Calculations on the reaction O-Ti(OtBu)3* + H2O → O-Ti(OH)(OtBu)2* + tBuOH (co-reactant's ligand exchange; following O-H* + Ti(OtBu)4 → O-Ti(OtBu)3* + tBuOH; the grafted Ti is bonded to one O of the surface) on SiO2(101) (α-cristobalite, 4.9 single silanols/nm²) (A_cell = 1.63 nm²) with transition-state theory on RPBE//r2SCAN+rVV10 (remark: r2SCAN+rVV10 missed its lab check on barriers; a higher saddle may lie on the way) yield a log10 of the rate constant of crossing the barrier in s⁻¹ (from the adsorbed state, 300 °C) of 4.1 and a log10 of the rate constant of crossing the barrier in s⁻¹ (from the adsorbed state, 400 °C) of 5.3.
With transition-state theory on ωB97M-V//r2SCAN+rVV10 with a CCSD(T) cluster correction, we obtain for the reaction Ge2H5* → GeH* + GeH4(g) (elimination from an adsorbed fragment; the group's GeH3 leaves with one of its own H atoms) at the two atoms of one dimer (Ge-Ge2H5 and Ge-H) on 2×1-reconstructed Si(001), otherwise H-terminated (in-plane supercell area 2.36 nm²) (remark: not checked against measurements; the products lie above the transition state) a log10 of the rate constant of crossing the barrier in s⁻¹ (from the start of the path, 400 °C) of 1.1, a log10 of the rate constant of crossing the barrier in s⁻¹ (from the start of the path, 600 °C) of 3.8, a log10 of the rate constant of crossing the barrier in s⁻¹ (from the start of the path, 800 °C) of 5.6 and a log10 of the rate constant of crossing the barrier in s⁻¹ (from the start of the path, 1000 °C) of 6.8.
With transition-state theory on ωB97M-V//r2SCAN+rVV10, we obtain for the reaction OH* + tBuOH → OtBu* + H2O (surface group's replacement) on hydroxylated anatase TiO2(001), OH_t density = 4.7 nm⁻² (t = terminal) (in-plane supercell area 1.28 nm²) (remark: not checked against measurements; the products lie above the transition state) a log10 of the rate constant of crossing the barrier in s⁻¹ (from the adsorbed state, 100 °C) of 9.9, a log10 of the rate constant of crossing the barrier in s⁻¹ (from the adsorbed state, 200 °C) of 10.6, a log10 of the rate constant of crossing the barrier in s⁻¹ (from the adsorbed state, 300 °C) of 11.0 and a log10 of the rate constant of crossing the barrier in s⁻¹ (from the adsorbed state, 400 °C) of 11.4.
With transition-state theory on r2SCAN+rVV10, we obtain for the ligand transfer O* + SiF4 → O-SiF3* + F*, which hands F to a top In atom (originally bonded to 5 O) on bare bixbyite-type In2O3(111) (1.78 nm² slab cell) (remark: not checked against measurements; a higher saddle may lie on the way; the ligand ends on another atom; the saddle covers only a later part of the step) a log10 of the rate constant of crossing the barrier in s⁻¹ (from the adsorbed state, 150 °C) of 7.0, a log10 of the rate constant of crossing the barrier in s⁻¹ (from the adsorbed state, 250 °C) of 8.2 and a log10 of the rate constant of crossing the barrier in s⁻¹ (from the adsorbed state, 350 °C) of 9.0.
With transition-state theory on rev-vdW-DF2//r2SCAN+rVV10, we obtain for the etch step (*N)3SiF + Cl(g) → (*N)2SiClF + *N• (Cl• breaking the Si-N back bond, from the Si side) on amorphous Si3N4 with 4.3 × 10¹⁴ F/cm² and 4.3 × 10¹⁴ NH/cm² (r(Si–F) 1.58 Å, r(Si–N) 1.73, 1.77 and 1.80 Å in the initial state, scission of the 1.80 Å bond, 1.16 nm² cell) (remark: r2SCAN+rVV10 missed its lab check on barriers; a barrierless path may exist; a lower path may exist; for an etchant aimed at that atom, though a free one may go elsewhere; its edge-sharing tetrahedra may be unusually reactive; one patch of a glass that a learned potential made; one site of one small amorphous model; semilocal DFT tends to lower or remove radicals' barriers; the surface is metastable, as it has a lower form) a log10 of the rate constant of crossing the barrier in s⁻¹ (from the adsorbed state, 25 °C) of 7.4, a log10 of the rate constant of crossing the barrier in s⁻¹ (from the adsorbed state, 250 °C) of 9.8 and a log10 of the rate constant of crossing the barrier in s⁻¹ (from the adsorbed state, 600 °C) of 11.1.
With transition-state theory on r2SCAN+rVV10, we obtain for the reaction O-H* + Si2Cl6 → O-Si(SiCl3)Cl2* + HCl (first ligand exchange; SiCl3 = trichlorosilyl) on AlN(10-10) fully covered by OH on the top Al sites and H on the top N sites, one per site (in-plane supercell area 0.93 nm²) (remark: this method missed its lab check on barriers; a barrierless path may exist; a lower path may exist) a log10 of the rate constant of crossing the barrier in s⁻¹ (from the adsorbed state, 300 °C) of 8.2 and a log10 of the rate constant of crossing the barrier in s⁻¹ (from the adsorbed state, 400 °C) of 8.8.
With transition-state theory on rev-vdW-DF2//r2SCAN+rVV10, we obtain for the reaction Si-H* + Al(iBu)3 → Si-Al(iBu)2* + isobutane (ligand exchange on a hydrogen-ended surface) on hydrogen-passivated Si(100)-2×1 surface with one H bonded to each dimer Si atom (A_cell = 1.18 nm²) (remark: not checked against measurements; crowded by its periodic images) a log10 of the rate constant of crossing the barrier in s⁻¹ (from the adsorbed state, 100 °C) of 1.3, a log10 of the rate constant of crossing the barrier in s⁻¹ (from the adsorbed state, 200 °C) of 3.7, a log10 of the rate constant of crossing the barrier in s⁻¹ (from the adsorbed state, 300 °C) of 5.3 and a log10 of the rate constant of crossing the barrier in s⁻¹ (from the adsorbed state, 400 °C) of 6.4.
With transition-state theory on RPBE//r2SCAN+rVV10, we obtain for the etch step (*Ge)SiCl3 + HF(g) + H2O(g) → *GeH + H2O(g) + SiCl3F(g) (HF breaking the last Si-Ge back bond, with H2O as the proton's relay) on H-Ge(111) surface with each top Ge atom singly terminated (A_cell = 1.25 nm²) (remark: r2SCAN+rVV10 missed its lab check on barriers) a log10 of the rate constant of crossing the barrier in s⁻¹ (from the adsorbed state, 25 °C) of -17.9.
Calculations on the reaction Ga(C2H5)2* → GaC2H5* + H* + C2H4(g) (β-hydride elimination; the group's β H atom goes to a surface Ga atom that is three or more bonds from its site) at two bonded surface atoms (Ga-H and As-Ga(C2H5)2) on otherwise uncovered (110) surface of GaAs (in-plane supercell area 1.35 nm²) with transition-state theory on HSE06-D3(BJ)//r2SCAN+rVV10 (remark: not checked against measurements; the products lie above the transition state) yield a log10 of the rate constant of crossing the barrier in s⁻¹ (400 °C) of 2.7, a log10 of the rate constant of crossing the barrier in s⁻¹ (550 °C) of 4.5 and a log10 of the rate constant of crossing the barrier in s⁻¹ (700 °C) of 5.8.
With transition-state theory on rev-vdW-DF2//r2SCAN+rVV10, we obtain for the reaction OH* + EtOH → OEt* + H2O (surface group's replacement) on hydroxylated rutile-SnO2(110) carrying 4.7 terminal OH nm⁻² and 4.7 bridging OH nm⁻² (in-plane supercell area 1.29 nm²) (remark: not checked against measurements; a lower path may exist; sensitive to the slab's thickness) a log10 of the rate constant of crossing the barrier in s⁻¹ (from the adsorbed state, 100 °C) of 1.5, a log10 of the rate constant of crossing the barrier in s⁻¹ (from the adsorbed state, 200 °C) of 3.9, a log10 of the rate constant of crossing the barrier in s⁻¹ (from the adsorbed state, 300 °C) of 5.5 and a log10 of the rate constant of crossing the barrier in s⁻¹ (from the adsorbed state, 400 °C) of 6.7.
Calculations on the reaction F* + H* → HF(g) (recombinative desorption) at facing atoms of two dimer rows (Ge-F and Sn-H) on otherwise uncovered germanium (001) surface with 2×1 periodicity (in-plane supercell area 2.56 nm²) with transition-state theory on RPBE//r2SCAN+rVV10 (remark: r2SCAN+rVV10 missed its lab check on barriers) yield a log10 of the rate constant of crossing the barrier in s⁻¹ (300 °C) of 2.7, a log10 of the rate constant of crossing the barrier in s⁻¹ (400 °C) of 4.2 and a log10 of the rate constant of crossing the barrier in s⁻¹ (500 °C) of 5.4.
Calculations on the reaction O-H* + SnMe4 → O-SnMe3* + CH4 (first ligand exchange) on hydroxylated α-Al2O3(0001) slab carrying 15.3 bridging OH groups per square nanometre (A_cell = 1.37 nm²) with transition-state theory on rev-vdW-DF2//r2SCAN+rVV10 (remark: r2SCAN+rVV10 missed its lab check on barriers) yield a log10 of the rate constant of crossing the barrier in s⁻¹ (from the adsorbed state, 100 °C) of -9.5, a log10 of the rate constant of crossing the barrier in s⁻¹ (from the adsorbed state, 200 °C) of -4.8, a log10 of the rate constant of crossing the barrier in s⁻¹ (from the adsorbed state, 300 °C) of -1.8 and a log10 of the rate constant of crossing the barrier in s⁻¹ (from the adsorbed state, 400 °C) of 0.4.
With transition-state theory on r2SCAN+rVV10, we obtain for the reaction N-H* + Ti(NMe2)4 → N-Ti(NMe2)3* + HNMe2 (first ligand exchange) on (10-10) surface of GaN with one NH2 group on each outermost gallium atom and one hydrogen atom on each outermost nitrogen atom (A_cell = 0.99 nm²) (remark: this method missed its lab check on barriers) a log10 of the rate constant of crossing the barrier in s⁻¹ (from the adsorbed state, 100 °C) of 3.5, a log10 of the rate constant of crossing the barrier in s⁻¹ (from the adsorbed state, 200 °C) of 5.5, a log10 of the rate constant of crossing the barrier in s⁻¹ (from the adsorbed state, 300 °C) of 6.8 and a log10 of the rate constant of crossing the barrier in s⁻¹ (from the adsorbed state, 400 °C) of 7.7.
With transition-state theory on HSE06-D3(BJ)//r2SCAN+rVV10, we obtain for the reaction NH3(g) + CH3* → NH2* + CH4(g) (exchange with a surface group; the molecule's H atom bonds to the surface group's C atom, and the rest of the molecule stays on the surface) at a surface Ga atom on otherwise H-covered Al0.5Ga0.5N(0001) (H on three top atoms in four, a neighbouring Ga bears H, 1.02 nm² cell) (remark: not checked against measurements; one random arrangement of the alloy) a log10 of the rate constant of crossing the barrier in s⁻¹ (from the adsorbed state, 700 °C) of 5.6, a log10 of the rate constant of crossing the barrier in s⁻¹ (from the adsorbed state, 900 °C) of 6.9 and a log10 of the rate constant of crossing the barrier in s⁻¹ (from the adsorbed state, 1100 °C) of 7.9.